First-principles data

Crystal; Space group; System; Theory; Remark; Result
Hg3TeS2; C2; at the lattice parameters of Cd3TeS2; rVV10+U; -; calculated band gap E_g 0.8 eV
TaN2F4; P-1; -; rVV10; -; "a-axis lattice constant 3.446 Å; b lattice parameter 4.600 Å; cell length c 7.434 Å; density 4.021 g/cm^3; average nearest-neighbor distance 1.726 Å; shortest N–X distance (X in the first shell) 1.105 Å"
InPbTe; R-3m; -; r2SCAN+rVV10; -; average DOS within approximately ±0.2 eV of the Fermi level 0.163 states/eV per atom
PbSi5C2; Amm2; -; GGA-PBEsol; without LO-TO splitting; highest phonon wavenumber at q = 0 (without LO–TO splitting) 748 1/cm
RuRhAl2; Fm-3m; -; r²SCAN; -; electrical resistivity at 300 K 3 μΩ-cm
2H-YCuO2; -; uniaxially strained by +0.8% along [0001]; GGA-PBEsol; -; calculated direct gap E_g,dir 2.707 eV
ReAlPb; P4/nmm; -; LDA; -; average DOS within approximately ±0.2 eV of the Fermi level 0.643 states/eV per atom
Lu2ScBiO6; R3; -; MACE-MPA-0+D3(BJ) (machine-learned potential); -; "VRH shear modulus G 61.80 GPa; E_VRH 163.1 GPa; single-crystal elastic constant C11 257.8 GPa; single-crystal elastic constant C12 136.7 GPa; single-crystal elastic constant C13 101.3 GPa; single-crystal elastic constant C33 188.5 GPa"
Nb6RuSn; Pm-3; -; r²SCAN; -; mean atomic volume 18 Å³/atom
BaMgOS; P6_3mc; -; SevenNet-l3i5 (machine-learned potential); without LO-TO splitting; highest phonon wavenumber at q = 0 (without LO–TO splitting) 599 1/cm
La2SeF2Cl2; R-3m; -; LDA; -; formation energy per atom -3.2 eV/atom
ordered Ga0.5Al0.5P; P-4m2; +6.75% [100]/[001] shear strain; MACE-MPA-0 (machine-learned potential); -; "strain-induced change in total energy 16.64 meV/atom; shearing stress 3.767 GPa"